Calculated properties

SiC in F-43m, in compression along [111], other stresses relaxed by r²SCAN → lowest phonon frequency at 22% compressive strain (small-supercell wavevectors, translational modes excluded, negative if imaginary) 6.44 THz